DFT results

Within r²SCAN+rVV10, the etch step H(g) → H (on the site's neighbour Si), with the surface's Ge-Si parted (the first reaction of H• near the Si-Si back bond of (*GeF)(*Si)2SiF) on F-covered Si0.5Ge0.5(100) surface (2×1, 1 F on each dimer atom) (near the site: one Si that starts bonded to Si at 2.35, Ge at 2.40, Ge at 2.40 and Ge at 2.40 Å, 1.22 nm² cell) (remark: one random arrangement of the alloy) is found to have a change in outward dipole moment per cell from the initial surface to the adsorbed products of -0.05 e Å.
Adsorbed atomic I on the (0001) surface of Ru in P63/mmc (unreconstructed, with the A step (close-packed, with a square microfacet), on the vicinal (01-19) surface with terraces 10.5 Å wide on average, between A and B steps in turn, one I per 8.1 Å of step, with I at the step, bonded to 1 Ru of the step's foot, 2 Ru of the terrace and 1 Ru of the step's edge) was studied in DFT (PBEsol) (remark: not checked against measurements; on a coarse k-mesh; may be a saddle), where its energy above the most favorable binding site at the step equals 0.22 eV.
Within RPBE on rescaled rev-vdW-DF2 geometries, the TiSi(210) slab with one Ag atom substituted at the Si site 0.7 Å below its Si/Ti-terminated surface (axes b < c < a) (remark: the same calculation in rev-vdW-DF2 missed its lab check on pure metals) is found to have an energy to replace one silicon atom with silver using the elemental solids as reservoirs of 2.36 eV and a segregation energy E_seg with respect to the same type of site at a depth of 5.0 Å (negative if this site is favoured) of -0.10 eV.
A Zn atom (bonded to 5 O; 2.98 Å from the defect) at interstitial H (charge +1; as a hydroxyl; nearest metals In at 2.6 Å, In at 2.6 Å, In at 2.6 Å, Zn at 2.7 Å and Zn at 3.0 Å) in non-crystalline InGaZnO4 formed by cooling at 3 kelvin per picosecond was studied in r2SCAN meta-GGA (remark: such values missed their lab check; a learned potential made the glass), where its ⁶⁷Zn NQCC (C_Q) equals 11.5 MHz and its asymmetry parameter η of the electric field gradient tensor equals 0.88.